According to a collision-limit estimate on r2SCAN-D4//PBE0-D3(BJ), the gas-phase reaction TaF → Ta + F (remark: not checked against measurements; spin-orbit coupling is treated only roughly; the program warned about an electronic state) has an upper-bound log10 k(p→∞) at 200 °C, with k in s⁻¹ of -46.7, an upper-bound log10 k(p→∞) at 300 °C, with k in s⁻¹ of -35.9 and an upper-bound log10 k(p→∞) at 400 °C, with k in s⁻¹ of -28.3.
At the a collision-limit estimate on CCSD(T)//PBE0-D3(BJ) level, the gas-phase reaction Ni(C2Me2)(CO)3 → Ni(CO)3 + butyne (C2Me2: 2-butyne, butyne: 2-butyne) (remark: not checked against measurements) shows an upper-bound log10 k(p→∞) at 200 °C, with k in s⁻¹ of 9.2, an upper-bound log10 k(p→∞) at 300 °C, with k in s⁻¹ of 10.7 and an upper-bound log10 k(p→∞) at 400 °C, with k in s⁻¹ of 11.7.
At the a collision-limit estimate on ωB97M(2)//PBE0-D3(BJ) level, the gas-phase reaction W(CF3)Cl5 → WCl5 + CF3 (remark: not checked against measurements; spin-orbit coupling is treated only roughly) shows an upper-bound log10 k(p→∞) at 200 °C, with k in s⁻¹ of 8.9, an upper-bound log10 k(p→∞) at 300 °C, with k in s⁻¹ of 10.6 and an upper-bound log10 k(p→∞) at 400 °C, with k in s⁻¹ of 11.8.
At the a collision-limit estimate on r2SCAN-D4//PBE0-D3(BJ) level, the gas-phase reaction CaI2 → CaI + I (remark: not checked against measurements) shows an upper-bound log10 k(p→∞) at 200 °C, with k in s⁻¹ of -23.2, an upper-bound log10 k(p→∞) at 300 °C, with k in s⁻¹ of -16.3 and an upper-bound log10 k(p→∞) at 400 °C, with k in s⁻¹ of -11.4.
According to a collision-limit estimate on CCSD(T)//PBE0-D3(BJ), the gas-phase reaction Hf(NMe2)3(NC4H8) → Hf(NMe2)3 + NC4H8 (NC4H8: pyrrolidino) (remark: not checked against measurements) has an upper-bound log10 k(p→∞) at 200 °C, with k in s⁻¹ of -24.1, an upper-bound log10 k(p→∞) at 300 °C, with k in s⁻¹ of -16.5 and an upper-bound log10 k(p→∞) at 400 °C, with k in s⁻¹ of -11.1.
At the a collision-limit estimate on ωB97M-V//PBE0-D3(BJ) level, the gas-phase reaction Cr(C2Me2)(CO)5 → Cr(CO)5 + butyne (C2Me2: 2-butyne, butyne: 2-butyne) (remark: not checked against measurements) shows an upper-bound log10 k(p→∞) at 200 °C, with k in s⁻¹ of 8.0, an upper-bound log10 k(p→∞) at 300 °C, with k in s⁻¹ of 9.8 and an upper-bound log10 k(p→∞) at 400 °C, with k in s⁻¹ of 11.1.
According to a collision-limit estimate on CCSD(T)//PBE0-D3(BJ), the gas-phase reaction MoCl5(NHMe) → MoCl5 + NHMe (remark: not checked against measurements) has an upper-bound log10 k(p→∞) at 200 °C, with k in s⁻¹ of 1.0, an upper-bound log10 k(p→∞) at 300 °C, with k in s⁻¹ of 4.1 and an upper-bound log10 k(p→∞) at 400 °C, with k in s⁻¹ of 6.3.
At the a collision-limit estimate on CCSD(T)//PBE0-D3(BJ) level, the gas-phase reaction MoOF4 → MoF4 + O (remark: not checked against measurements) shows an upper-bound log10 k(p→∞) at 200 °C, with k in s⁻¹ of -44.7, an upper-bound log10 k(p→∞) at 300 °C, with k in s⁻¹ of -33.7 and an upper-bound log10 k(p→∞) at 400 °C, with k in s⁻¹ of -26.0.
According to a collision-limit estimate on r2SCAN-D4//PBE0-D3(BJ), the gas-phase reaction Sn(NH2)4 → Sn(NH2)3 + NH2 (remark: not checked against measurements) has an upper-bound log10 k(p→∞) at 200 °C, with k in s⁻¹ of -11.3, an upper-bound log10 k(p→∞) at 300 °C, with k in s⁻¹ of -6.1 and an upper-bound log10 k(p→∞) at 400 °C, with k in s⁻¹ of -2.5.
According to a collision-limit estimate on PBE0-D3(BJ), the gas-phase reaction GeH3(OiPr) → GeH3 + OiPr (remark: not checked against measurements) has an upper-bound log10 k(p→∞) at 200 °C, with k in s⁻¹ of -20.0, an upper-bound log10 k(p→∞) at 300 °C, with k in s⁻¹ of -13.3 and an upper-bound log10 k(p→∞) at 400 °C, with k in s⁻¹ of -8.6.
According to a collision-limit estimate on ωB97M-V//PBE0-D3(BJ), the gas-phase reaction CI4 → CI3 + I (remark: not checked against measurements) has an upper-bound log10 k(p→∞) at 200 °C, with k in s⁻¹ of 1.5, an upper-bound log10 k(p→∞) at 300 °C, with k in s⁻¹ of 4.3 and an upper-bound log10 k(p→∞) at 400 °C, with k in s⁻¹ of 6.3.
According to a collision-limit estimate on ωB97M-V//PBE0-D3(BJ), the gas-phase reaction GaH2(NCO) → GaH2 + NCO (remark: not checked against measurements) has an upper-bound log10 k(p→∞) at 200 °C, with k in s⁻¹ of -30.9, an upper-bound log10 k(p→∞) at 300 °C, with k in s⁻¹ of -22.5 and an upper-bound log10 k(p→∞) at 400 °C, with k in s⁻¹ of -16.5.
According to a collision-limit estimate on CCSD(T)//PBE0-D3(BJ), the gas-phase reaction Ru(EtCp)(dmpd) → Ru(dmpd) + EtCp (dmpd: 2,4-dimethylpentadienyl) (remark: not checked against measurements) has an upper-bound log10 k(p→∞) at 200 °C, with k in s⁻¹ of -39.3, an upper-bound log10 k(p→∞) at 300 °C, with k in s⁻¹ of -28.6 and an upper-bound log10 k(p→∞) at 400 °C, with k in s⁻¹ of -21.1.
According to a collision-limit estimate on PBE0-D3(BJ), the gas-phase reaction WO2(OiPr)2 → WO2(OiPr) + OiPr (remark: not checked against measurements) has an upper-bound log10 k(p→∞) at 200 °C, with k in s⁻¹ of -28.4, an upper-bound log10 k(p→∞) at 300 °C, with k in s⁻¹ of -19.8 and an upper-bound log10 k(p→∞) at 400 °C, with k in s⁻¹ of -13.8.
According to a collision-limit estimate on r2SCAN-D4//PBE0-D3(BJ), the gas-phase reaction Si(CH2Ph)Cl3 → SiCl3 + CH2Ph (remark: not checked against measurements) has an upper-bound log10 k(p→∞) at 200 °C, with k in s⁻¹ of -13.4, an upper-bound log10 k(p→∞) at 300 °C, with k in s⁻¹ of -7.5 and an upper-bound log10 k(p→∞) at 400 °C, with k in s⁻¹ of -3.4.
At the a collision-limit estimate on ωB97M-V//PBE0-D3(BJ) level, the gas-phase reaction Ir(C5Me5)(CO)2 → Ir(CO)2 + C5Me5 (remark: not checked against measurements; spin-orbit coupling is treated only roughly) shows an upper-bound log10 k(p→∞) at 200 °C, with k in s⁻¹ of -21.6, an upper-bound log10 k(p→∞) at 300 °C, with k in s⁻¹ of -14.3 and an upper-bound log10 k(p→∞) at 400 °C, with k in s⁻¹ of -9.2.